First-principles data

According to HSEsol, the MoPt3 (110) surface (Pmmm) (4.5 Å film) (remark: doubtful: it includes the strain energy of another functional's geometry) has a γ_surf of 2.11 J/m^2.

At the DFT (r2SCAN) level, a neutral Ca-site vacancy in Ca2Au3Ga4Al (P-4m2) (30-atom cell) shows a density of states N(E) averaged over approximately EF ± 0.4 eV of 0.415 states/eV per atom.

According to PET-MAD-S 1.6 (machine-learned potential), AuAgIn4 (P4/mmm) has a C44 of 16.02 GPa, a Hill-averaged Poisson ratio of 0.403, a vL (polycrystal) of 2.847 km/s, an aggregate shear-wave velocity VS of 1.149 km/s and an elastic-constant Debye temperature TD of 134.2 K.

According to DFT (r2SCAN), Au substituting for Rh (site 2 of 3) in Ca2RuRh3Si4 (P-4m2) (1 in 12) has a ΔE_sub of 1.80 eV.

At the DFT-LDA level, Ge substituting for As (8-fold site) in Ca6As3O2 (Fmmm) (1 in 9) (remark: doubtful: it includes the strain energy of another functional's geometry) shows a ΔE_sub of 2.25 eV.

According to DFT-LDA, a neutral O-site vacancy in Sc3ZnO (P63/m) (30-atom cell, from the pure elements) (remark: doubtful: it includes the strain energy of another functional's geometry) has a defect formation enthalpy ΔHf of 6.68 eV.

At the rVV10 level, HfVSe3Te (Cm) shows a mean spacing of neighbouring layers of 6.460 angstrom.

According to hybrid DFT (HSE06), Si substituting for Pb in rock-salt PbSe (Fm-3m) (12.5% Si) has a calculated largest spacing between adjacent energy levels near the Fermi level of 0.419 eV and a calculated energy gap between occupied and unoccupied states of 0.419 eV. Experiment gives undoped PbSe (cubic, Fm-3m) a band gap of 0.27 eV (300 K).

According to DFT (PBEsol), a neutral Si-site vacancy (next to 3 Hf and 3 Mo) in Hf3MoC2Si2 (P3m1) (32-atom cell, from the pure elements) has a defect formation enthalpy ΔHf of 2.47 eV.

At the DFT (PBEsol) level, a neutral Hf-on-In antisite defect in Sc2HfInC (P4/mmm) (30-atom cell, from the pure elements) shows a defect formation enthalpy ΔHf of 3.28 eV.

At the hybrid DFT (HSE06) level, BeCd3TeSe3 (R3m) shows a calculated E_gap of 1.89 eV.

At the DFT (r2SCAN) level, Bi substituting for Se in a sheet of Th2S2SeH2 (1 in 4) shows a workfunction of 6.67 eV.

At the PBE0 level, ilmenite NiTiO3 (remark: not the ground state) shows a calculated largest spacing between adjacent energy levels near the Fermi level of 4.691 eV, a calculated energy gap between occupied and unoccupied states of 4.691 eV and a maximum site-projected spin moment of 1.734 Bohr magnetons. In the lab, it shows an ordered moment of 2.2 μB (trigonal, for Ni, 4.2 K).

At the DFT (PBEsol) level, a neutral V-on-Mn antisite in V4W3Mn (P4/mmm) (32-atom cell, from the pure elements) shows a defect formation enthalpy ΔHf of 0.30 eV.

According to PBEsol+DMFT, the La2CrGa6 (110) surface (Fm-3m) (9.4 Å film) (remark: not the ground state) has a largest long-lived d-shell local moment in the paramagnetic state of 4.399 Bohr magnetons and a maximum equal-time d-shell moment of 4.478 Bohr magnetons.

At the DFT (PBEsol) level, a neutral W-site vacancy (site 2 of 3) in TaW6Mo (Cmmm) (32-atom cell, from the pure elements) shows a defect formation enthalpy ΔHf of 3.65 eV.

At the DFT (r2SCAN) level, a neutral Sr-site vacancy in SrAg2GaSn (Imm2) (25-atom cell) shows an average nearest-neighbor outward relaxation at the defect site of -0.015 angstrom and a greatest distance moved by any host atom of 0.093 angstrom.

According to DFT (r2SCAN), the (11-20) surface of In3Ga2P2Sb3 (R3m) (4.3 Å film) has an electron affinity (EA) of 3.68 eV.

According to rev-vdW-DF2, a neutral Cu-on-Sn antisite defect (site 1 of 2) in Au4CuSn3 (P-6m2) (32-atom cell, from the pure elements) (remark: doubtful: it includes the strain energy of another functional's geometry) has a defect formation enthalpy ΔHf of 0.19 eV.

At the hybrid DFT (HSE06) level, a neutral As vacancy (next to 2 Ga and 2 In) in In7GaP6As2 (Pm) (32-atom cell) shows a calculated largest spacing between adjacent energy levels near the Fermi level of 0.552 eV and a calculated energy gap between occupied and unoccupied states of 0.000 eV.

At the DFT (r2SCAN) level, the BaPd2Ga (10-10) surface (R-3m) (7.6 Å film) (remark: doubtful) shows a density of states N(E) averaged over approximately EF ± 0.2 eV of 0.629 states/eV per atom.

At the optB88-vdW level, the MgLaPdAg (11-20) surface (R3m) (9.3 Å film) (remark: doubtful: it includes the strain energy of another functional's geometry) shows a γ_surf of 1.05 J/m^2.

At the DFT (PBEsol) level, Mn substituting for Ni (next to 2 Ag, 4 Cu, 4 Ni and 2 Sn) in Ni8AgCu4Sn3 (Pmmm) (1 in 16) shows a ΔE_sub of 0.59 eV.

According to hybrid DFT (HSE06), the KPF6 (11-20) surface (R-3) (11.0 Å film) (remark: doubtful) has a calculated Eg (direct) of 9.572 eV.